crystal  symmetry  system  functional  remark  formation enthalpy [eV]
RhIn₅  I4/mcm  neutral In-site vacancy (9-fold site), 24-atom cell, In-rich  r2SCAN meta-GGA  doubtful  0.3